Computed values

## Al2 Ga1 N3 in P3m1, #156, neutral antisite Al on the Ga sublattice, +2% equibiaxial strain in (0001) ∥ cubic {111}, supercell size: 24 atoms
GGA-PBE results
average outward movement of the atoms coordinating the defect site: -0.052 Å
largest displacement of a host atom: 0.057 Å

## Ge1 P1 Ru4 in P4mm, #99
GGA-PBEsol results
computed electronic band gap: 0.00 eV

## Al2 C1 S1 in R3m, #160
PET-OMat-S (machine-learned potential) results
shear modulus (VRH average): 61.15 GPa
Young's modulus (Voigt–Reuss–Hill average): 150.7 GPa
C11: 217.5 GPa
C12: 62.00 GPa
C13: 32.48 GPa
C33: 167.5 GPa

## Pt3S2Se4 in C2/m, neutral Se-on-S antisite, 27-atom cell, from the pure elements
LDA results
remark: doubtful: it includes the strain energy of another functional's geometry
defect formation energy: 0.33 eV

## As2 Ga4 N1 P1 in I-4, #82, N-site O, 1 in every 4 substituted
GGA-PBE results
remark: doubtful: it includes the strain energy of another functional's geometry
substitution energy: -1.71 eV

## Ni1 Ru1 Si2 in P2_1, #4, neutral missing Ru atom, 32 atoms/cell
r²SCAN results
average outward movement of the atoms coordinating the defect site: -0.064 Å
largest displacement of a host atom: 0.168 Å

## Ge2 W1(001) surface in I4/mmm, #139, 16.4 Å thick film
GGA-PBEsol results
work function φ: 4.56 eV

## C1 Ge2 O2 in I-4m2, #119, two-dimensional crystal, 3 ML
PBEsol+D3(BJ) results
computed electronic band gap: 1.55 eV

## Ge1 O4 Si1(110) surface in C222_1, #20, 5.0 Å thick film
GGA-PBEsol results
conduction band minimum below the vacuum level: 4.16 eV

## Fe1 Ni1(100) surface in C2/m, #12, 4.1 Å thick film
GGA-PBE results
work function φ: 4.76 eV

## CsCl-type ScRh(110) surface, 6.8 Å thick film
SCAN results
remark: doubtful: it includes the strain energy of another functional's geometry
surface energy σ: 1.85 J m-2

## K3 P1 in P6_3/mmc, #194, neutral missing K atom (9-fold site), 24-atom simulation cell, K-rich chemical potentials
SCAN results
remark: doubtful: it includes the strain energy of another functional's geometry
defect formation energy: 1.05 eV

## CdSb in Pbca, (001) surface, 8.7 Å film
MACE-MPA-0 (machine-learned potential) results
surface energy σ: 0.26 J m-2

## Cs1 H4 Rb3 in Pm-3m, #221
HSE06@PBE results
computed largest spacing between adjacent energy levels near the Fermi level: 3.373 eV
computed HOMO-LUMO gap: 3.373 eV

## monoclinic InGaO3(100) surface, 12.7 Å thick film
GGA-PBEsol results
surface energy σ: 0.50 J m-2

## I1 P1 Zr1 in P3m1, #156, two-dimensional crystal, 1 ML
r2SCAN+rVV10 results
E_form: -1.01 eV/atom